Simulation summary

Task: estimate the r2SCAN on HSE06 geometries result for a F_N-Fe_Ga pair in GaN (gallium nitride) (charge +1, spin 2, about Cs symmetry, nucleus: Ga with 4 N at 1.92 to 1.96 Å, 3.21 Å from the atom with the most spin, mean of 2 alike).
Answer: ⁶⁹Ga quadrupole coupling constant 5.64 MHz and site spin magnetisation (Voronoi-cell integration) 0.010 electrons

Task: estimate the HSE06 hybrid DFT result for a Cl_O-Fe_Ga pair in monoclinic gallium oxide (charge +1, spin 5/2, on the O site with 3 Ga at a mean 1.91 Å and the Ga site with 6 O at a mean 2.00 Å, about C1 symmetry, nucleus: Ga with 4 O at 1.83 to 1.86 Å, 3.38 Å from the atom with the most spin).
Answer: ⁶⁹Ga quadrupole coupling constant -15.1 MHz, ηQ 0.88, site spin magnetisation (Voronoi-cell integration) 0.006 electrons, Ns↑ − Ns↓ in the atom's PAW sphere 0.002 electrons, PAW-sphere p spin population of the atom 0.004 electrons and d-projected spin magnetization within the atom's PAW sphere 0.002 electrons